{"formula": "La8Sc3Al4HfO24", "sg": "P4/m", "case": "(110) surface", "xc": "r2SCAN meta-GGA", "surface energy σ [J/m2]": 1.2}
{"formula": "orthorhombic Li3Ta8Ir8Al3Sn5(010) surface", "sg": "#25", "xc": "r2SCAN meta-GGA", "remark": "may be polar", "surface energy σ [J/m2]": 2.2}
{"formula": "triclinic Hf7IO16", "sg": "#1", "case": "nonmagnetic calculation", "xc": "r2SCAN meta-GGA", "volume [Å^3/atom]": 11}
{"formula": "tetragonal Ni3Cu", "sg": "#139", "xc": "r2SCAN meta-GGA", "magnetic moment [Bohr magnetons per atom]": 0.5}
{"formula": "orthorhombic Cs3K3Ba4Ta2O12", "sg": "#22", "xc": "r2SCAN+rVV10", "E_form [eV/atom]": -2.5}
{"formula": "hexagonal NaAgSc2O4", "sg": "#194", "xc": "HSE06 hybrid DFT", "calculated direct gap E_g^dir [eV]": 4.47}
{"formula": "monoclinic GdCu11(PO4)4", "sg": "#6", "xc": "HSE06 hybrid DFT", "calculated E_g [eV]": 0.1}
{"formula": "tetragonal Zr7RhCdIn", "sg": "#123", "xc": "r2SCAN meta-GGA", "volume [Å^3/atom]": 21}
{"formula": "hexagonal TaW3N6(0001) surface", "sg": "#193", "xc": "r2SCAN meta-GGA", "workfunction [eV]": 3.7}
{"formula": "orthorhombic UHf3C4", "sg": "#65", "xc": "r2SCAN meta-GGA", "elastic shear modulus [GPa]": 160, "modulus of elasticity in tension [GPa]": 390}
{"formula": "triclinic Tl3In5(OH)16F8", "sg": "#2", "xc": "HSE06+D3", "E_form [eV/atom]": -1.5}
{"formula": "monoclinic Y2Hf3N6", "sg": "#12", "xc": "r2SCAN, harmonic", "lowest zone-centre optical mode frequency calculated with r2SCAN (negative if imaginary) [cm^-1]": 54, "r2SCAN maximum zone-center phonon frequency without the nonanalytic correction [cm^-1]": 655, "lowest r2SCAN phonon frequency at zone-boundary points q = G/2 (negative if imaginary) [cm^-1]": 27, "largest imaginary phonon frequency (r2SCAN, given as negative, 0 if none) [cm^-1]": 0, "maximum phonon frequency (r2SCAN) [cm^-1]": 662, "r²SCAN mean phonon frequency [cm^-1]": 337}
{"formula": "orthorhombic Ti2VC3", "sg": "#71", "xc": "r2SCAN meta-GGA", "elastic shear modulus [GPa]": 210, "modulus of elasticity in tension [GPa]": 505}
{"formula": "trigonal In2Se3", "sg": "#164", "experimental value": "In2Se3 (hexagonal): formation enthalpy = -343 kJ/mol", "xc": "r2SCAN+rVV10", "E_form [eV/atom]": -0.7}
{"formula": "BaCu2SiTe2Se2", "sg": "P3121", "xc": "HSE06 hybrid DFT", "calculated direct gap E_g^dir [eV]": 2.20}
{"formula": "orthorhombic YCuMg3S5", "sg": "#58", "case": "Va(Cu) defect", "xc": "the study of a defect (r2SCAN, against HSE06's band edges)", "ΔE_f of the defect at midgap under optimal growth conditions for its formation [eV]": -0.33}